Calculated properties

Formula; Space group; Case; Functional; Result
Sr2Bi2O2S3; C2/m; (001) surface; r2SCAN+rVV10; surface energy per unit area 0.58 J m-2
Ba₂SiTe₄; P2₁/m; -; HSE06 with spin-orbit coupling where it matters, over all directions; electron effective mass m* 0.73 m0